First-principles data

## Co4Ga3Ge in P4/mmm, #123, (100) face, terminated by a half-occupied layer of Co over Ga3Ge
r2SCAN results
specific surface energy: 1.96 J m-2

## BaMoO3(SeO3) in P21/c, #14, (010) face, terminated by a half-occupied layer of O over O, Mo, a half-occupied layer of O and Se
r2SCAN results
specific surface energy: 0.40 J m-2

## YRhB4 in Pbam, #55, (041) face, terminated by 2 B over B
r2SCAN results
specific surface energy: 1.92 J m-2

## Sr6Cr2RuO12 in C2/m, #12, (001) face, terminated by 3 O over 3 Sr
r2SCAN results
specific surface energy: 0.74 J m-2

## γ-Ba4Ta2O9 in P63/m, #176, (10-10) face, terminated by 2 Ba (out of Ba2Ta2) over 2 O, O, O, 2 Ta (out of Ba2Ta2) and 2 O
r2SCAN results
specific surface energy: 0.83 J m-2

## AgNiF3 in Cmcm, #63, (001) face, terminated by a half-occupied layer of AgF over F
r2SCAN+U results
specific surface energy: 0.83 J m-2

## ScZr2Ni4Si4 in Immm, #71, (100) face, terminated by ScZr2Ni4Si4 over ScZr2Ni4Si4
r2SCAN results
specific surface energy: 2.37 J m-2

## Cd2GeP4 in Pnma, #62, (001) face, terminated by 2 P over 2 Cd
r2SCAN results
specific surface energy: 0.45 J m-2

## YMn2Si2 in I4/mmm, #139, (101) face, terminated by a half-occupied layer of Y over Mn
r2SCAN results
specific surface energy: 1.92 J m-2

## MnP-type iron monoarsenide, (001) face, terminated by As over Fe
r2SCAN results
specific surface energy: 1.26 J m-2

## YRhGa in Pnma, (001) surface, ending in Y over Rh
r2SCAN results
specific surface energy: 1.59 J m-2

## Sm2O2Se in P-3m1, #164, (0001) face, terminated by O over Sm
r2SCAN results
specific surface energy: 1.09 J m-2